When UPt6Al in Cmmm is calculated with DFT (r2SCAN), the formation enthalpy is -0.8 eV per atom.
When MgHfPt2Sb2 in No. 115 is calculated with r2SCAN+rVV10, the formation enthalpy is -0.9 eV per atom.
When CoSc2SbI2 in No. 156 is calculated with r2SCAN+rVV10, the formation enthalpy is -1.0 eV per atom.
We ran DFT (r2SCAN) on RuSi2 in No. 64 and found that its formation enthalpy is -0.6 eV per atom. In experiments on RuSi2 (phase not stated), the formation enthalpy is -16 kcal/mol (298 K).
When W2As4Te3Se in No. 160 is calculated with optB86b-vdW, the formation enthalpy is -0.1 eV per atom.
We ran HSE06+D3 on NaAgF4 in Cmc21 and found that its formation enthalpy is -1.6 eV per atom.
When Nb4V3C6 in No. 146 is calculated with DFT (r2SCAN), the formation enthalpy is -0.6 eV per atom.
We ran DFT (r2SCAN) on LiBC in No. 187 and found that its formation enthalpy is -0.4 eV per atom.
We ran r2SCAN+U on Y2MnV2Si3O12 in No. 142 and found that its formation enthalpy is -3.1 eV per atom.
When CsLu3Zr2N6 in No. 164 is calculated with DFT (r2SCAN), the formation enthalpy is -1.8 eV per atom.
We ran DFT (r2SCAN) on HfN in No. 194 and found that its formation enthalpy is -1.8 eV per atom. Measurements on HfN (cubic, Fm-3m) find a formation enthalpy of -88.24 kcal/mol, or -1.913 eV/atom.
We ran DFT (r2SCAN) on NaSr2AsF10 in No. 63 and found that its formation enthalpy is -3.0 eV per atom.
When MgSiO3 in No. 60 is calculated with DFT (r2SCAN), the formation enthalpy is -3.1 eV per atom. Experiment gives it a formation enthalpy of -3087.9 kJ/mol for Mg2Si2O6 (protoenstatite, 298 K).
We ran r2SCAN+rVV10 on LaAlSi in No. 109 and found that its formation enthalpy is -0.8 eV per atom.
When CuAu-type CuInTe2 is calculated with r2SCAN+rVV10, the formation enthalpy is -0.3 eV per atom. In experiments on CuInTe2 (I-42d), the formation enthalpy is -107.1 kJ/mol.
When ZnSiP2 in No. 115 is calculated with DFT (r2SCAN), the formation enthalpy is -0.4 eV per atom. Measurements on ZnSiP2 (I-42d) find a formation enthalpy of -123.9 kJ/mol.
We ran DFT (r2SCAN) on Ta3NbSi2 in No. 42 and found that its formation enthalpy is -0.6 eV per atom.
When BaCaZn in P4/nmm is calculated with DFT (r2SCAN), the formation enthalpy is -0.1 eV per atom.
When Al14Sb17 in R3m is calculated with r2SCAN+rVV10, the formation enthalpy is -0.2 eV per atom.
When AuGaO2 in P42/mmc is calculated with DFT (r2SCAN), the formation enthalpy is -1.2 eV per atom.
We ran DFT (r2SCAN) on Li4Tm3Sb2 in No. 189 and found that its formation enthalpy is -0.3 eV per atom.
We ran DFT (r2SCAN) on Sn2B2O7 in C2/m and found that its formation enthalpy is -2.1 eV per atom.
When TlCu6Pd25S14 in Cm is calculated with DFT (r2SCAN), the formation enthalpy is -0.3 eV per atom.
We ran DFT (r2SCAN) on NaSrCaInO4 in No. 10 and found that its formation enthalpy is -2.4 eV per atom.